DFT results

The reaction MoO2Cl2 → MoO2Cl2* (in which the surface's O-Si bond parts) at a full inhibitor layer of butanethiol (bound by BuSH → C4H9S* + H*; 0.7 per nm²) on dried a-SiO2 with strained, exposed Si sites and 1.4 free OH/nm² (slab cell with a surface area of 1.45 nm²) was studied in ωB97M-V//r2SCAN+rVV10 (remark: not checked against measurements; an unconfirmed saddle; one patch of a glass that a learned potential made; the slab has a lower form), where its ΔE‡ relative to the separated reactants equals -0.49 eV and its reaction barrier from the adsorbed state equals 0.24 eV.